| crystal | space group | method | result |
|---|---|---|---|
| hexagonal PtS2 (platinum disulfide) | P6_3mc, no. 186 | r2SCAN+D3(BJ) | median optical transition energy 3.077 eV |
| trigonal SrBi2O6 | P-31m, no. 162 | DFT-r2SCAN | median optical transition energy 7.604 eV |
| CsMgAgS2 | Cmme | DFT-HSE06 | median optical transition energy 7.316 eV |
| trigonal BaAlSiH | P3m1, no. 156 | SCAN | median optical transition energy 3.119 eV |
| BaN3Cl | P21/m | LAK | median optical transition energy 8.661 eV |
| triclinic In2AlAsSb2 | P1, no. 1 | DFT-HSE06 | median optical transition energy 3.805 eV |
| orthorhombic La4SOSe4 | Amm2, no. 38 | DFT-PBEsol | median optical transition energy 4.779 eV; mh* (harmonic average over directions) 0.600 m_e |
| triclinic Ru2OsP12 | P1, no. 1 | MGGAC | median optical transition energy 4.999 eV |
| rhombohedral ordered MgZr0.5Ti0.5O3 | R3, no. 146 | DFT-r2SCAN | median optical transition energy 7.729 eV; MgTiO3–MgZrO3 mixing energy (R3c endmembers as reference) 13.32 meV per atom |